DFT results

At the r2SCAN level, Si-for-Al substitution at the coincidence-site-lattice interface of NiAl(110) with O-terminated α-quartz SiO2(0001) (most stable site, one solute atom per 1.74 nm², matched at 15:8 surface cells, rotated by 30°, SiO2 strained by 2.9% and 0.8%) (remark: an idealized interface, with no sites tried inside the SiO2; the partner has distorted) shows a shortest Si-Ni distance from the solute of 2.30 Å, a shortest Si-Al distance from the solute of 2.72 Å, a Bader charge of the Si solute of -0.05 e and a Voronoi volume of the Si solute of 13.0 Å³.
At the r2SCAN level, substitutional Si on the Al site at the Σ3 (111)[1-10] symmetric tilt grain boundary of CsCl-type NiAl (most stable site, one solute atom per 0.57 nm²) shows a shortest Si-Ni distance from the solute of 2.33 Å, a shortest Si-Al distance from the solute of 2.88 Å, a Bader charge of the Si solute of 0.25 e and a Voronoi volume of the Si solute of 12.0 Å³.
According to r2SCAN, an atom of silicon replacing nickel at the coincidence interface joining the (110) face of NiAl to the (0001) face of ruthenium (most stable site, one solute atom per 0.93 nm², matched at 8:15 surface cells, rotated by 30°, Ru strained by -0.2% and -2.2%) (remark: an idealized interface, with no sites tried inside the Ru) has a shortest Si-Ni distance from the solute of 2.25 Å, a shortest Si-Ru distance from the solute of 2.30 Å, a shortest Si-Al distance from the solute of 2.59 Å, a Bader charge of the Si solute of -0.33 e and a Voronoi volume of the Si solute of 12.6 Å³.